Computed values

the gas-phase reaction MoH2Cp2 + cyclo[OSiH2OSiH2] → MoH(OSiH2OSiH3)Cp2 (second reactant: a molecular model of a siloxane ring of two Si; surface modeled: silica) was studied in r2SCAN-D4//ωB97X-D3(BJ) (remark: not checked against measurements), where its reaction enthalpy ΔH<sub>r</sub> (298 K) equals -31.7 kJ mol⁻¹.
Within optB88-vdW//PBE0-D3(BJ), the gas-phase reaction SiI3OH → SiI2OH + I (remark: not checked against measurements) is found to have a heat of reaction, ΔH, at 298 K of 264.7 kJ mol⁻¹.
Within PBE0-D3(BJ), the gas-phase reaction Mo(acac)3 → Mo(CH3C(O)CHC(CH2)O)(acac)2 + H (acac: acetylacetonate) (remark: not checked against measurements) is found to have a heat of reaction, ΔH, at 298 K of 344.6 kJ mol⁻¹ and an entropy change of the reaction at 298 K and 1 bar of 112 J/(mol K).
the gas-phase reaction of MoCl<sub>5</sub> with (CH<sub>3</sub>)<sub>3</sub>CNH<sub>2</sub> to form Mo((CH<sub>3</sub>)<sub>3</sub>CNH)Cl<sub>4</sub> by proton transfer and HCl elimination was studied in r2SCAN-D4//ωB97X-D3(BJ) (remark: the same calculation in ωB97M-V missed its lab check on transition metals' reaction enthalpies), where its reaction enthalpy ΔH<sub>r</sub> (298 K) equals -29.9 kJ mol⁻¹.
Within optB88-vdW//PBE0-D3(BJ), the gas-phase reaction SiH3OCH(CH3)2 → SiH3OCHCH3 + CH3 (remark: not checked against measurements) is found to have a heat of reaction, ΔH, at 298 K of 343.6 kJ mol⁻¹.
Within ωB97M-V//PBE0-D3(BJ), the gas-phase reaction Si(iBu)(OMe)3 → SiH(OMe)3 + Me2C=CH2 (remark: not checked against measurements) is found to have a ΔrH(298 K) of 119.7 kJ mol⁻¹, a Δ<sub>r</sub>G (298 K, 1 bar) of 64 kJ mol⁻¹, a Δ<sub>r</sub>G (500 K, 1 bar) of 25 kJ mol⁻¹ and a Δ<sub>r</sub>G (700 K, 1 bar) of -14 kJ mol⁻¹.
the gas-phase reaction HfCpCl3 + SiH(NH2)3 → HfHCpCl2 + SiCl(NH2)3 (second reactant: a molecular model of a hydride on nitride; surface modeled: silicon nitride) was studied in ωB97M-V//ωB97X-D3(BJ) (remark: not checked against measurements), where its reaction enthalpy ΔH<sub>r</sub> (298 K) equals 70.7 kJ mol⁻¹, its reaction free energy ΔG at 100 °C and 1 bar equals 72.1 kJ mol⁻¹, its reaction free energy ΔG at 200 °C and 1 bar equals 72.3 kJ mol⁻¹, its reaction free energy ΔG at 300 °C and 1 bar equals 72.4 kJ mol⁻¹ and its reaction free energy ΔG at 400 °C and 1 bar equals 72.5 kJ mol⁻¹.
the gas-phase reaction Zr(MeCp)2Me(OMe) + HF → Zr(MeCp)2F(OMe) + CH4 was studied in CCSD(T)//PBE0-D3(BJ) (remark: not checked against measurements), where its ΔrH(298 K) equals -199.8 kJ mol⁻¹.